DFT results

PdRuSb$_{6}$ (C2/m, monoclinic) was studied in r2SCAN+rVV10, where its Ru 4d electron count per atom (filled states) equals 7.6, its band center ε_4d − E$_{F}$ of occupied Ru states equals -2.36 eV, its Pd 4d electron count per atom (filled states) equals 9.2, its band center ε_4d − E$_{F}$ of occupied Pd states equals -4.19 eV, its Sb 5s electron count per atom (filled states) equals 1.7 and its band center ε_5s − E$_{F}$ of occupied Sb states equals -9.47 eV. GeLi$_{4}$O$_{6}$Si (C2, monoclinic) was studied in DFT-r2SCAN, where its Ge 4s electron count per atom (filled states) equals 0.6, its barycentre of the filled part of the Ge 4s band referenced to the valence band edge E$_{v}$ equals -7.17 eV, its Ge 4p electron count per atom (filled states) equals 1.0, its barycentre of the filled part of the Ge 4p band referenced to the valence band edge E$_{v}$ equals -4.30 eV, its Si 3p electron count per atom (filled states) equals 0.9 and its barycentre of the filled part of the Si 3p band referenced to the valence band edge E$_{v}$ equals -4.35 eV. EuF$_{6}$Th (Cmme, orthorhombic) was studied in DFT-r2SCAN, where its Th 5f electron count per atom (filled states) equals 0.6, its barycentre of the filled part of the Th 5f band referenced to the valence band edge E$_{v}$ equals -7.80 eV, its F 2p electron count per atom (filled states) equals 5.5 and its barycentre of the filled part of the F 2p band referenced to the valence band edge E$_{v}$ equals -7.75 eV. Within DFT-r2SCAN, Br$_{5}$Hg$_{3}$K$_{3}$O$_{6}$S$_{2}$ (Pnma, orthorhombic) is found to have a Br 4p electron count per atom (filled states) of 5.6, a barycentre of the filled part of the Br 4p band referenced to the valence band edge E$_{v}$ of -1.94 eV, an O 2p electron count per atom (filled states) of 4.9 and a barycentre of the filled part of the O 2p band referenced to the valence band edge E$_{v}$ of -3.37 eV. BiLa$_{3}$O (Pm$\bar{3}$m, cubic) was studied in r2SCAN+rVV10, where its Bi 6p electron count per atom (filled states) equals 3.5, its band center ε_6p − E$_{F}$ of occupied Bi states equals -3.00 eV, its O 2p electron count per atom (filled states) equals 4.6 and its band center ε_2p − E$_{F}$ of occupied O states equals -5.50 eV. Within r2SCAN+rVV10, K2TeBr2Cl4 (I4/m) is found to have a K 3p electron count per atom (filled states) of 6.0, a barycentre of the filled part of the K 3p band referenced to the valence band edge E$_{v}$ of -12.55 eV, a Te 5s electron count per atom (filled states) of 2.0, a barycentre of the filled part of the Te 5s band referenced to the valence band edge E$_{v}$ of -10.73 eV, a Te 5p electron count per atom (filled states) of 2.7 and a Br 4p electron count per atom (filled states) of 5.4. Cu$_{2}$GaIr (F$\bar{4}$3m, cubic) was studied in DFT-r2SCAN, where its Ga 4p electron count per atom (filled states) equals 2.5 and its band center ε_4p − E$_{F}$ of occupied Ga states equals -4.52 eV. Pu$_{3}$Zn$_{22}$ (I4$_{1}$/amd, tetragonal) was studied in DFT-r2SCAN, where its Pu 6d electron count per atom (filled states) equals 3.8, its band center ε_6d − E$_{F}$ of occupied Pu states equals -2.60 eV, its Pu 5f electron count per atom (filled states) equals 5.5, its band center ε_5f − E$_{F}$ of occupied Pu states equals -0.98 eV, its Zn 3d electron count per atom (filled states) equals 10 and its band center ε_3d − E$_{F}$ of occupied Zn states equals -7.65 eV. C$_{4}$Cl$_{17}$Gd$_{10}$ (P$\bar{1}$, triclinic) was studied in r2SCAN+rVV10, where its Gd 5d electron count per atom (filled states) equals 1.7, its Gd 4f electron count per atom (filled states) equals 7.1, its barycentre of the filled part of the Gd 4f band referenced to the valence band edge E$_{v}$ equals -5.34 eV, its C 2p electron count per atom (filled states) equals 3.2, its barycentre of the filled part of the C 2p band referenced to the valence band edge E$_{v}$ equals -3.53 eV and its Cl 3p electron count per atom (filled states) equals 5.4. Within DFT-r2SCAN, Ge$_{4}$MgRh$_{6}$ (P$\bar{6}$m2, hexagonal) is found to have a Rh 4d electron count per atom (filled states) of 8.4, a band center ε_4d − E$_{F}$ of occupied Rh states of -2.54 eV, a Ge 4s electron count per atom (filled states) of 1.4, a band center ε_4s − E$_{F}$ of occupied Ge states of -9.40 eV, a Ge 4p electron count per atom (filled states) of 2.7 and a band center ε_4p − E$_{F}$ of occupied Ge states of -4.05 eV. CdSe (Pm$\bar{3}$n, cubic) was studied in r2SCAN+rVV10, where its Cd 4d electron count per atom (filled states) equals 10, its barycentre of the filled part of the Cd 4d band referenced to the valence band edge E$_{v}$ equals -7.92 eV, its Se 4p electron count per atom (filled states) equals 5.2 and its barycentre of the filled part of the Se 4p band referenced to the valence band edge E$_{v}$ equals -1.94 eV. C$_{2}$FeNb$_{4}$S$_{4}$ (P2/m, monoclinic) was studied in DFT-r2SCAN, where its Fe 3d electron count per atom (filled states) equals 6.5, its band center ε_3d − E$_{F}$ of occupied Fe states equals -3.18 eV, its Nb 4d electron count per atom (filled states) equals 4.0, its C 2p electron count per atom (filled states) equals 3.2, its band center ε_2p − E$_{F}$ of occupied C states equals -4.68 eV and its S 3p electron count per atom (filled states) equals 4.6. Within DFT-r2SCAN, Mg3Ag4Ga (I4/mmm) is found to have an Ag 4d electron count per atom (filled states) of 9.9, a band center ε_4d − E$_{F}$ of occupied Ag states of -5.53 eV, a Ga 4s electron count per atom (filled states) of 1.5, a band center ε_4s − E$_{F}$ of occupied Ga states of -6.57 eV, a Ga 4p electron count per atom (filled states) of 3.2 and a band center ε_4p − E$_{F}$ of occupied Ga states of -3.14 eV. Within r2SCAN+rVV10, NaClO4·2H2O (P-1) is found to have a H 1s electron count per atom (filled states) of 0.3, a barycentre of the filled part of the H 1s band referenced to the valence band edge E$_{v}$ of -6.01 eV, a Cl 3p electron count per atom (filled states) of 1.4, a barycentre of the filled part of the Cl 3p band referenced to the valence band edge E$_{v}$ of -7.08 eV, an O 2p electron count per atom (filled states) of 4.8 and a barycentre of the filled part of the O 2p band referenced to the valence band edge E$_{v}$ of -2.61 eV. Within r2SCAN+rVV10, Ba$_{4}$NTe (C2/c, monoclinic) is found to have a Te 5p electron count per atom (filled states) of 5.3 and a band center ε_5p − E$_{F}$ of occupied Te states of -3.45 eV. Within DFT-r2SCAN, AlCuRhSc (F$\bar{4}$3m, cubic) is found to have a Sc 3d electron count per atom (filled states) of 1.9, a band center ε_3d − E$_{F}$ of occupied Sc states of -2.59 eV, a Rh 4d electron count per atom (filled states) of 8.5, a band center ε_4d − E$_{F}$ of occupied Rh states of -2.77 eV, a Cu 3d electron count per atom (filled states) of 9.7 and a band center ε_3d − E$_{F}$ of occupied Cu states of -3.55 eV. Ta6PdAu (Pm-3) was studied in DFT-r2SCAN, where its Ta 5d electron count per atom (filled states) equals 4.0, its band center ε_5d − E$_{F}$ of occupied Ta states equals -2.40 eV, its Pd 4d electron count per atom (filled states) equals 9.0, its band center ε_4d − E$_{F}$ of occupied Pd states equals -4.27 eV, its Au 5d electron count per atom (filled states) equals 9.4 and its band center ε_5d − E$_{F}$ of occupied Au states equals -6.15 eV. AuPd$_{5}$Sb (P4/mmm, tetragonal) was studied in DFT-r2SCAN, where its Sb 5p electron count per atom (filled states) equals 3.1 and its band center ε_5p − E$_{F}$ of occupied Sb states equals -4.43 eV. Mg$_{2}$O$_{8}$Sn$_{3}$ (P6$_{3}$mc, hexagonal) was studied in DFT-r2SCAN, where its Sn 5s electron count per atom (filled states) equals 0.7, its barycentre of the filled part of the Sn 5s band referenced to the valence band edge E$_{v}$ equals -6.04 eV, its Sn 5p electron count per atom (filled states) equals 0.9, its barycentre of the filled part of the Sn 5p band referenced to the valence band edge E$_{v}$ equals -3.46 eV, its O 2p electron count per atom (filled states) equals 5.1 and its barycentre of the filled part of the O 2p band referenced to the valence band edge E$_{v}$ equals -2.06 eV. Within DFT-r2SCAN, Co$_{2}$Sc$_{2}$Sn (Immm, orthorhombic) is found to have a Sn 5p electron count per atom (filled states) of 3.3 and a band center ε_5p − E$_{F}$ of occupied Sn states of -3.10 eV. Within r2SCAN+rVV10, Cs2CuI2Br4 (I4/mmm) is found to have a Cs 5p electron count per atom (filled states) of 6.0, a barycentre of the filled part of the Cs 5p band referenced to the valence band edge E$_{v}$ of -7.53 eV, a Cu 3d electron count per atom (filled states) of 9.4, a barycentre of the filled part of the Cu 3d band referenced to the valence band edge E$_{v}$ of -2.86 eV, an I 5p electron count per atom (filled states) of 5.0 and a barycentre of the filled part of the I 5p band referenced to the valence band edge E$_{v}$ of -2.29 eV. Within r2SCAN+rVV10, C$_{2}$H$_{5}$N$_{5}$ (P2$_{1}$/c, monoclinic) is found to have a C 2p electron count per atom (filled states) of 2.3, a barycentre of the filled part of the C 2p band referenced to the valence band edge E$_{v}$ of -6.20 eV, a H 1s electron count per atom (filled states) of 0.5, a barycentre of the filled part of the H 1s band referenced to the valence band edge E$_{v}$ of -7.61 eV, a N 2p electron count per atom (filled states) of 3.7 and a barycentre of the filled part of the N 2p band referenced to the valence band edge E$_{v}$ of -5.04 eV. C$_{10}$H$_{16}$O$_{4}$S$_{2}$ (P$\bar{1}$, triclinic) was studied in r2SCAN+rVV10, where its S 3p electron count per atom (filled states) equals 3.9 and its barycentre of the filled part of the S 3p band referenced to the valence band edge E$_{v}$ equals -2.23 eV. Within DFT-r2SCAN, BaMg$_{3}$Si$_{2}$ (C2/m, monoclinic) is found to have a Ba 5p electron count per atom (filled states) of 6.0, a band center ε_5p − E$_{F}$ of occupied Ba states of -13.45 eV, a Si 3p electron count per atom (filled states) of 4.3 and a band center ε_3p − E$_{F}$ of occupied Si states of -1.84 eV.